First-principles data

Compound & Space group & Theory & Remark & Enthalpy of formation [eV per atom] & experimental value \\
\hline
yttrium boride YB$_{12}$ & Fm$\bar{3}$m, cubic & DFT-PBEsol & - & -0.26 & - \\
PdSeS & P213 & DFT-PBE & - & -0.21 & - \\
orthorhombic GeS & Pnma & DFT-r2SCAN & doubtful: it includes the strain energy of another functional's geometry & -0.25 & formation enthalpy -69 kJ/mol (298 K) \\
ζ-Nb$_4$C$_3$ & - & DFT-PBE & doubtful: it includes the strain energy of another functional's geometry & -0.57 & - \\